According to DFT-PBEsol, Mg6CdZnTe8 (P4/mmm) has a volume of 25.6 Å³/atom.
At the DFT-r2SCAN level, CaAuAlSi2 (I-4m2) shows a volume of 18.7 Å³/atom.